Compound; Space group; Case; Theory; Heat of formation [eV per atom]; measured
RuSi2O6; P21, No. 4; -; r²SCAN; -2.4; -
CuNa4O3; Cm, No. 8; -; r²SCAN+U; -1.3; -
Mn9Nb6Zr2Si2; P-6m2, No. 187; -; r²SCAN; -0.2; -
Sc3N; R-3, No. 148; -; r²SCAN; -1.0; -
ScGe3As5; P3m1, No. 156; -; r²SCAN+rVV10; -0.3; -
In4Pt; R-3m, No. 166; -; r²SCAN; -0.3; -
Cr3S4-type Co3Se4; -; -; PBEsol; -0.3; Co0.75Se (alloy): formation enthalpy -54.5 kJ/mol (298.15 K, recalculated from high-temperature measurements)
MnNiS2; Pmma, No. 51; -; r²SCAN+rVV10; -0.8; -
SnCoF7; P-1, No. 2; -; r²SCAN+U+rVV10; -2.4; -
Ba2Y2S5; C2/m; -; r²SCAN; -2.4; -
TiRhInO5; P-1, No. 2; -; r²SCAN+U; -2.1; -
ScTeI7; P-1, No. 2; -; r²SCAN+rVV10; -0.7; -
LiMgZnTa2N5; Cc; -; r²SCAN; -1.1; -
Mn7Nb2Ti3; P-3m1, No. 164; -; r²SCAN; 0.0; -
Ga2O; I-42d; no spin; r²SCAN; -0.8; Ga2O (phase not stated): formation enthalpy -85 kcal/mol (298 K)
Bi2SO5; Pc, No. 7; -; r²SCAN+rVV10; -1.5; -
SrCa3Pb2Sn2Po6Te2; Fmmm; -; r²SCAN; -1.0; -
BeMgTe2; Pna21, No. 33; -; r²SCAN; -0.7; -
CoCuRbO2; Fmmm, No. 69; -; r²SCAN+U; -1.1; -
AuCuNiSe; P21/m, No. 11; -; r²SCAN+rVV10; -0.1; -
TaCO4; P21/c; -; r²SCAN; -2.3; -
MgMnTa2Se6; P-1; -; r²SCAN+rVV10; -1.0; -
LiYVO4; P-421m; -; r²SCAN+U; -3.0; -
HfAlLaCaO6; P21, No. 4; -; r²SCAN; -3.6; -